DFT-r2SCAN run on amorphous oxide of Ga and Zn in the atomic ratio 1:1, O atom (bonded to 2 Ga and 1 Zn; 3.00 Å from the defect) at an O vacancy (charge 0; the missing O was bonded to 3 Ga; nearest metals Ga at 1.5 Å, Ga at 1.7 Å, Ga at 2.7 Å, Zn at 3.1 Å and Zn at 3.2 Å) (remark: such values missed their lab check; a learned potential made the glass) finished: ¹⁷O QCC (C_Q) = 4.69 MHz, quadrupolar asymmetry parameter η_Q = 0.47
r2SCAN+rVV10 run on a free-standing (101) film of 12 cation layers cut from polar orthorhombic (Pca21) ZrO2, polar axis c, with 3 H2O taken up on each face and 1 × (H⁺ taken off on the positive face and H⁺ added on the negative face) per 37 Å² cell (remark: not checked against measurements) finished: mean bond length in cation plane 1 from the P+ surface = 2.113 Å, mean bond length in cation plane 2 from the P+ surface = 2.177 Å, mean bond length in cation plane 3 from the P+ surface = 2.148 Å, mean bond length in cation plane 4 from the P+ surface = 2.150 Å, mean bond length in cation plane 5 from the P+ surface = 2.149 Å, mean bond length in cation plane 6 from the P+ surface = 2.148 Å
HSE06-D3(BJ)//r2SCAN+rVV10 run on amorphous InGaZnO4 with 6.9×10¹⁴ OH/cm², reaction O-H* + O-Sn(NMe2)3* → (O)2Sn(NMe2)2* + HNMe2 (later ligand exchange; following O-H* + Sn(NMe2)4 → O-Sn(NMe2)3* + HNMe2; the grafted Sn is bonded to two O of the surface), 1.16 nm² cell (remark: r2SCAN+rVV10 missed its lab check on barriers; one patch of a glass that a learned potential made) finished: activation barrier = 0.94 eV
r2SCAN ΔSCF on r2SCAN+rVV10 geometries run on bare RuAl(110), surface Ru atom (bonded to 6 Al and 4 Ru, and to C and O of the adsorbate; 0.2 Å above the adsorbate-free surface's top heavy atom) beside intact adsorbed CO2, coverage 1.00 per nm² (remark: its lab check passed, but had no case like this; its calibration, in a metal, may not carry over) finished: Ru 3d5/2 XPS peak position on a Fermi-referenced binding-energy scale calibrated with one measured line = 279.12 eV
DFT-HSE06 run on bixbyite In2O3 (Ia-3), interstitial O, net spin 0 μB at charge +2 and 1 μB at charge +1, in a metastable form at charge +2 (remark: one vibration describes it poorly; from an extrapolated curve; such values missed their lab check) finished: Huang–Rhys factor S for relaxation in charge state +2 from the geometry of charge state +1 = 35, Huang–Rhys factor S for relaxation in charge state +1 from the geometry of charge state +2 = 110
LAK ΔSCF on r2SCAN geometries run on amorphous-phase Ga2O3, O atom (of a hydroxyl; neighbours Ga at 1.94 Å (which has 5 O); H at 0.971 Å; 0.97 Å from the defect) at interstitial H (charge -1; as a hydroxyl; nearest metals Ga at 2.6 Å, Ga at 2.6 Å, Ga at 2.8 Å, Ga at 2.9 Å and Ga at 3.1 Å) (remark: a learned potential made the glass; metals trap two of the electrons, and in HSE06 such forms are almost never as stable as charge +1; includes a lasting rearrangement of the glass; without the cell's charged background, about 0.2 eV higher per unit of positive charge) finished: ΔBE(O 1s) relative to the O mean in the defect-free film = 0.52 eV
optB88-vdW//r2SCAN+rVV10 run on Si(100)-(2×1), with one H on each dimer atom, reaction Si-H* + SiMe3(NMe2) → Si-SiMe3* + HNMe2 (SiMe3(NMe2) = (dimethylamino)trimethylsilane), 1.18 nm² cell (remark: not checked against measurements) finished: reaction energy from the separated reactants to the adsorbed products = -0.37 eV, ΔE, separated reactants → separated products = 0.01 eV, byproduct desorption energy, E_des = 0.38 eV
PBEsol (partly with r2SCAN force constants) + T-matrix run on 3C-silicon carbide, substitutional Pt impurity at the Si site (PtSi), charge +2 (remark: not checked against measurements; the defect's scattering is probably a little low; a weak resonance can come from the cell's size; from a small supercell, whose images affect the defect strongly) finished: ν_res for phonon scattering = 3.2 THz
HSE06-D3(BJ)//r2SCAN+rVV10 run on OH-terminated α-cristobalite SiO2(101), 4.9 single SiOH/nm², reaction O-GaMe2* + NH3 → O-GaMe(NH2)* + CH4 (co-reactant's ligand exchange; following O-H* + GaMe3 → O-GaMe2* + CH4; the grafted Ga is bonded to one O and one OH of the surface), 1.63 nm² cell (remark: r2SCAN+rVV10 missed its lab check on barriers) finished: E_a from the adsorbed state = 1.38 eV, saddle-point energy relative to the separated reactants = 0.32 eV, ΔE‡_rev (adsorbed products) = 0.84 eV
r2SCAN+rVV10//rev-vdW-DF2 run on the reaction CHC(O)CHCCHC* → CCHCCHCO* + CH* on Ru(0001) (remark: not checked against measurements) finished: energy of reaction with all species adsorbed separately = -0.84 eV
r2SCAN+rVV10 run on In-doped layered hexagonal ZnO with charge-compensating cation vacancies (In on 4.17%, vacancies on 2.08% of cation sites), layers held flat, stress-free, one quasi-random Zn45In2O48 cell (remark: not checked against measurements) finished: energy difference from the wurtzite phase, E − E_wurtzite = 83.2 meV per formula unit
r2SCAN+rVV10//rev-vdW-DF2 run on dissociation of adsorbed CH2NH into adsorbed CHNH and H on W(110) (remark: the same calculation in rev-vdW-DF2 missed its lab check) finished: forward barrier E_a,fwd, referenced to the adsorbed reactant = 0.31 eV, apparent activation energy relative to the gas-phase reactant = -2.87 eV
PBEsol + Boltzmann transport with a constant relaxation time run on Ca3Pd2 (R-3), r2SCAN structure (remark: the same calculation in r2SCAN missed its lab check on Hall coefficients for a constant mean free path; a component's sign depends on the scattering that is assumed) finished: ordinary low-field Hall coefficient R_H for B ∥ a at 295 K (negative for electrons) = -3.80 ×10⁻¹⁰ m³/C, initial slope dρ_H/dB of the ordinary Hall resistivity at 295 K for B ∥ c (negative if electron-like) = -12.5 ×10⁻¹⁰ m³/C, low-field ordinary Hall constant at 295 K, averaged over field directions (positive if hole-like) = -6.70 ×10⁻¹⁰ m³/C
r2SCAN+rVV10 run on a-SiBCN containing 8 at.% H (Si28B24N54C8H10 cell), reaction B-N + H2 → B-H + H-N of one molecule with one B-N bond, at one 1.4 Å bond picked as typical, with the attacked B bonded to 2 N and 1 C, and the leaving N to 1 H, 1 B and 1 Si at angles of 120° and 123° to the bond (remark: the glass is a bond-switching model; this glass's gap and easiest reactions may be those of defects) finished: ZPE correction to the energy of the reactant complex (relative to the isolated molecule and pristine glass) = 0.06 eV
transition-state theory with Eckart tunneling on ωB97M-V//ωB97X-D3(BJ) run on the gas-phase ligand exchange SiH2I2 + SiH3N(CH3)2 → SiHI2N(CH3)2 + SiH4 (remark: not checked against measurements; part of the path wasn't followed, so the barrier may be higher) finished: high-pressure-limit log₁₀(reaction efficiency per collision) at 100 °C = -17.1, high-pressure-limit log₁₀(reaction efficiency per collision) at 200 °C = -14.9, high-pressure-limit log₁₀(reaction efficiency per collision) at 300 °C = -13.5, high-pressure-limit log₁₀(reaction efficiency per collision) at 400 °C = -12.5
HSE06-D3(BJ)//r2SCAN+rVV10 run on 2×1-reconstructed Ge(001), otherwise H-terminated, reaction Si2H6(g) → SiH3* + SiH3* (dissociative adsorption; SiH3 goes to the Ge atom and SiH3 to the Sn atom) at the two atoms of one dimer (bare Ge and bare Sn), 2.56 nm² cell (remark: r2SCAN+rVV10 missed its lab check on barriers) finished: E_a from the adsorbed state = 0.32 eV, saddle-point energy relative to the separated reactants = -0.30 eV, backward reaction barrier = 1.68 eV, overall energy barrier (largest rise from any state to a later one) = 0.32 eV